We ran HSE06@PBE on a freestanding sheet of Sn2HfSSe5 (uniaxial ε = +1% along the shortest lattice translation) (remark: doubtful) and found that its electron affinity is 5.43 eV.